DFT results

[PBE] Pb3SnS2Se2 [Pmmm], -3% uniaxial strain along [100], other dimensions held: calculated E_g = 0.00 eV
[PW91] thortveitite-type cadmium pyrovanadate: calculated E_g = 2.40 eV
[GFN1-xTB (tight binding)] CSi3 [P3m1], +2.4% biaxial strain in the (0001) plane, other dimensions held (remark: doubtful: so small a gap may close between the k-points): calculated E_g = 0.06 eV
[PBEsol0] Al2AsSb [P3m1, No. 156]: calculated E_g = 1.55 eV
[LDA] W3MoTeSe7 [Pm, No. 6], biaxially strained by -3% in the (001) plane: calculated E_g = 0.00 eV
[PBE] CdFeBr4, freestanding sheet, fixed MnFeBr4 cell: calculated E_g = 0.00 eV
[r2SCAN] LaYNb2O8 [P2], +0.75% biaxial strain in the (100) plane: calculated E_g = 3.84 eV
[PBE0@PBE] HfZrGe2O8 [I-4m2]: calculated E_g = 6.59 eV
[PBE] CuGaPCl [I212121, No. 24], biaxially strained by -1% in the (001) plane: calculated E_g = 0.78 eV
[GW (G0W0@PBE)] InGaS2 [P-6m2]: calculated E_g = 1.94 eV
[PBEsol+D3] K3RbSeTe4 [Imm2, No. 44]: calculated E_g = 0.77 eV
[rSCAN] PtSi5C5Sn [P3m1, No. 156]: calculated E_g = 0.00 eV
[TPSS] LaNbO3 [Pm-3m, No. 221]: calculated E_g = 0.00 eV
[r2SCAN+D3(BJ)] Hf2CTe2 [I4/mmm]: calculated E_g = 0.00 eV
[LDA] TiGeSiO6 [P2, No. 3], ε_[010] = -2%, uniaxial: calculated E_g = 4.24 eV
[PBEsol] ZnGeHf2P4 [I-4, No. 82]: calculated E_g = 0.00 eV
[PBEsol] Ga5AsSb4 [R3m, No. 160], biaxially strained by +1% in the (10-10) plane: calculated E_g = 0.00 eV; vs expt.: unstrained GaAs0.2Sb0.8 (alloy, F-43m): band gap = 0.68 eV (polycrystal, 300 K, optical)
[HSE03] Li4ScNbN4 [P2/m, No. 10]: calculated E_g = 1.63 eV
[r2SCAN+D3(BJ)] CuAsBr4 [C2/m, No. 12], at 1.5 GPa: calculated E_g = 0.37 eV
[PBEsol] AuNiCu4Ga4 [P4mm]: calculated E_g = 0.00 eV
[SCAN] NiRu3Si8 [Pm-3m]: calculated E_g = 0.00 eV
[PBEsol] Pb2HfTiO6 [I4/m, No. 87], +1.6% (001) biaxial strain, out-of-plane dimension fixed: calculated E_g = 2.15 eV
[PBE] VCo2 [P-3m1], on the lattice of VCr2: calculated E_g = 0.00 eV
[GW (G0W0@PBE)] GaAl3N2P2 [Pm, No. 6]: calculated E_g = 1.61 eV